Calculated properties

Calculations on cubic thallium hafnium chloride [Fm-3m, No. 225] with PBE yield a net magnetization of 0.0 μB/atom.
With r2SCAN+rVV10, we obtain for Na3InS3 [C2/c] a net magnetization of 0.0 μB/atom.
Calculations on CdPa2O6 [Immm, No. 71] with r2SCAN+U yield a net magnetization of 0.0 μB/atom.
Calculations on Cu3Mn4IrO12 [P1] with r2SCAN (remark: the magnetic order is undecided) yield a net magnetization of 0.2 μB/atom.
With optB86b-vdW, we obtain for AgCNO [Cmcm, No. 63] a net magnetization of 0.0 μB/atom.
Calculations on InCrS2 [R3m, No. 160] with r2SCAN+rVV10 (remark: the magnetic order is undecided) yield a net magnetization of 0.8 μB/atom.
With PBE, we obtain for C40 CrSi2 [P6222] a net magnetization of 0.0 μB/atom.
With HSEsol, we obtain for TlGaSe2 [I-4m2] a net magnetization of 0.0 μB/atom.
With r2SCAN+U, we obtain for LiCo5O8 [F-43m, No. 216] a net magnetization of 0.0 μB/atom.
With r2SCAN+U, we obtain for PbFeO2F [P4mm, No. 99] a net magnetization of 0.0 μB/atom.
With r2SCAN, we obtain for RhSb [P63/mmc, No. 194] a net magnetization of 0.0 μB/atom.
With r2SCAN, we obtain for ordered Hf0.75Zr0.25Os [I4/mmm, No. 139] a net magnetization of 0.0 μB/atom.
With r2SCAN+D4, we obtain for (CO2)(Cl2) [C2/m] a net magnetization of 0.0 μB/atom.
With r2SCAN+U, we obtain for RbKMnAl4O9 [C2/m, No. 12] a net magnetization of 0.0 μB/atom.
Calculations on K2BeF4 (potassium fluoroberyllate) [F-43m, No. 216] with HSE06 yield a net magnetization of 0.0 μB/atom.
With r2SCAN, we obtain for Na3Nb3O6(BO3)2 [P31m, No. 157] a net magnetization of 0.0 μB/atom.